AgTi2 [I4/mmm, no. 139] (uniaxial [100] strain of +2%) was studied in DFT (LDA) (remark: without LO-TO splitting), where its ω_max(Γ) equals 299 cm^-1.
Within DFT-PBEsol, PdCoNb [Imm2, no. 44] is found to have a cell volume per atom of 14.1 Å^3/atom.
Cu5InSb [P4/mmm] was studied in BEEF-vdW, where its density of states within about 0.2 eV of the Fermi energy equals 0.349 states/eV per atom.
HfIrCu [Cmcm] was studied in DFT-r2SCAN, where its formation energy per atom equals -0.67 eV per atom.